First-principles data

At the DFT (PBE) level, BaNi₂GeSi (I4mm) shows a cell volume per atom of 20.3 Å³/atom.
According to DFT (PBEsol), Mn₂NiS₂Se (P3m1) ((112̄0) biaxial strain, ε = -2%) has a cell volume per atom of 14.7 Å³/atom.